DFT results

Crystal; Symmetry; Functional; Direct contribution to the absorption coefficient at 589 nm [per μm]; Maximum theoretical PV efficiency for a 0.5-micrometer-thick absorber (direct absorption only) [%]
YCu7O12 (yttrium copper oxide); No. 204; r2SCAN shifted to the HSE06 gap; 10; 19.2
Ba2MnPoO6; Fm-3m; r2SCAN+U shifted to the HSE06 gap; 36; 32.2
Fr2TlSbI6; No. 225; r2SCAN shifted to the HSE06 gap + spin-orbit coupling; 21; 5.9
TaAu3Po4; No. 215; r2SCAN+rVV10 shifted to the HSE06 gap; 18; 25.0
half-Heusler TiCoAs; -; r2SCAN shifted to the HSE06 gap; 0.00; 5.2
Sm3Au3Sb4 (samarium gold antimonide); No. 220; r2SCAN+rVV10 shifted to the HSE06 gap; 80; 22.7
Sr2NbMoO6 (strontium niobium molybdenum oxide); No. 225; r2SCAN+U shifted to the HSE06 gap; 0.14; 6.3
half-Heusler TiCoSb; F-43m; r2SCAN shifted to the HSE06 gap; 0.00; 7.4
CaTe2 (calcium telluride); No. 205; r2SCAN+rVV10 shifted to the HSE06 gap; 0.00; 9.5
AcUN3 (actinium uranium nitride); No. 221; r2SCAN shifted to the HSE06 gap; 0.00; 13.8
Fr2BiCuCl6 (francium bismuth copper chloride); No. 225; r2SCAN shifted to the HSE06 gap + spin-orbit coupling; 0.00; 10.1
Cu5MgO8 (copper magnesium oxide); No. 216; r2SCAN shifted to the HSE06 gap; 0.00; 13.1
IrAsSe; No. 198; r2SCAN shifted to the HSE06 gap; 0.00; 9.7
Ca2AuAs (calcium gold arsenide); No. 225; r2SCAN shifted to the HSE06 gap; 62; 8.6
K2NaInH6 (potassium sodium indium hydride); No. 225; r2SCAN shifted to the HSE06 gap; 0.00; 0.6
K2CuRhBr6 (potassium copper rhodium bromide); No. 225; r2SCAN+rVV10 shifted to the HSE06 gap; 2.7; 10.7
rocksalt CaTe; -; r2SCAN+rVV10 shifted to the HSE06 gap; 0.00; 0.7
antiperovskite Ca3BiN; Pm-3m; r2SCAN shifted to the HSE06 gap + spin-orbit coupling; 12; 22.9
K2PuHfO6; Fm-3m; r2SCAN shifted to the HSE06 gap; 0.00; 8.5
cubic Hf3N4; -; r2SCAN shifted to the HSE06 gap; 0.015; 4.8
K2LiUBr6 (potassium lithium uranium bromide); No. 225; r2SCAN+U shifted to the HSE06 gap; 0.00; 4.7
Pu2Zr2O7 (plutonium zirconium oxide); No. 227; r2SCAN shifted to the HSE06 gap; 0.00; 11.5
TiRhAs (titanium rhodium arsenide); No. 216; r2SCAN shifted to the HSE06 gap; 0.00; 9.4
AcAs; Fm-3m; r2SCAN shifted to the HSE06 gap + spin-orbit coupling; 22; 4.1
In7RhGeO8; No. 216; r2SCAN shifted to the HSE06 gap; 4.9; 26.1
Mg-Nb-Ru-Ga compound MgNbRuGa; No. 216; r2SCAN shifted to the HSE06 gap; 83; 15.5
Ba4SiP4; No. 218; r2SCAN+rVV10 shifted to the HSE06 gap; 12; 26.8
half-Heusler YNiSb; -; r2SCAN shifted to the HSE06 gap; 45; 4.6
Fr2AgInCl6 (francium silver indium chloride); No. 225; r2SCAN+rVV10 shifted to the HSE06 gap; 0.00; 4.8
Ba4TiAs4; P-43n; r2SCAN+rVV10 shifted to the HSE06 gap; 25; 29.6
Fr2NaEuBr6 (francium sodium europium bromide); No. 225; r2SCAN+rVV10 shifted to the HSE06 gap; 7.5; 28.4
Fr2ZnF6 (francium zinc fluoride); No. 225; r2SCAN shifted to the HSE06 gap; 3.2; 19.9